formula; system; method; remark; Bi 4f XPS chemical shift vs. Bi on the Si site (q = +1) [eV]
silicon; Sb_Si-Bi_Si, charge 0, atom: Bi with 3 Si at 2.64 to 2.65 Å and 1 Sb at 3.14 Å, part of the defect; PBEsol ΔSCF on r²SCAN geometries; "such values missed their lab check, which had only other elements; one k-point can split like atoms by about 0.3 eV; the frozen core may make Bi's shifts too large"; -0.84